Q: What does r2SCAN+SOC give for Nb5MoSn2 [P-4m2, no. 115]?
A: The density of states within about 0.2 eV of the Fermi energy is 1.077 states/eV per atom.